Computed values

When CdZnIn4O8 (R3m, no. 160) is calculated with HSE06, the calculated band gap is 2.06 eV. We ran HSE06 on alluaudite Na2Fe3(PO4)3 and found that its calculated band gap is 1.09 eV.